At the r2SCAN+rVV10 with HSE06 band edges level, a tellurium antisite on the cadmium site in HgCd2Te3 (space group Cmc21) (in the growth that favours it most) shows a formation energy with Fermi level at valence band top (charge +2) of 0.91 eV, a formation energy with Fermi level at valence band top (charge +1) of 1.03 eV, a formation energy with Fermi level at valence band top (charge 0) of 1.23 eV, a formation energy with Fermi level at valence band top (charge -1) of 2.37 eV and a formation energy with Fermi level at valence band top (charge -2) of 3.26 eV.
At the r2SCAN with HSE06 band edges level, iron incorporated on the titanium sublattice in Ba4Ti3O10 (space group Fmm2) (site 8c at 0 0.14 0.49, in the growth that favours it most) (remark: further charges may be stable) shows a formation energy with Fermi level at valence band top (charge -2) of 5.13 eV.
According to r2SCAN with HSE06 band edges, N on O's site in Ba2CaTeO6 (space group Fm-3m) (in the growth that favours it most) has a formation energy with Fermi level at valence band top (charge +1) of 2.32 eV, a formation energy with Fermi level at valence band top (charge 0) of 3.65 eV and a formation energy with Fermi level at valence band top (charge -1) of 6.00 eV.
According to r2SCAN+rVV10 with HSE06 band edges, antimony incorporated on the tellurium sublattice in B1 PbTe (in the growth that favours it most) has a formation energy with Fermi level at valence band top (charge +1) of 1.10 eV, a formation energy with Fermi level at valence band top (charge 0) of 0.69 eV and a formation energy with Fermi level at valence band top (charge -1) of 0.70 eV.